{"formula": "InGaCl4", "sg": "Pnna", "xc": "r²SCAN+rVV10 with independent particles and HSE06's gap, where absorption reaches 1 per μm", "photon energy at which the absorption coefficient reaches 1 μm⁻¹ [eV]": 4.38}
{"formula": "Li₂MgSnTe₄", "sg": "I4̄2m, No. 121", "xc": "DFT-HSE06", "calculated lowest direct bandgap [eV]": 1.84}
{"formula": "Li₃Sn", "sg": "R3̄m, No. 166", "xc": "DFT-r2SCAN", "solar absorption efficiency of a flat surface [%]": 53, "−ε_1/ε_2 at 555 nm": 0.00, "reflectance at 555 nm [%]": 29, "light transmittance τ_v of a layer of thickness 10 nm under daylight illumination [%]": 45, "absolute reflectance anisotropy between polarizations at 555 nm [points]": 28, "second-largest principal plasma energy ħω_p as a fraction of the largest": 1}
{"formula": "PbCr2S4", "sg": "P2/m", "xc": "r²SCAN+rVV10", "D_calc [g/cm^3]": 5.00, "energy of cohesion [eV atom⁻¹]": 4.17, "experiment": "PbCr2S4 (hexagonal): density = 4.756 g/cm³ (calculated from measured lattice parameters, X-ray density)"}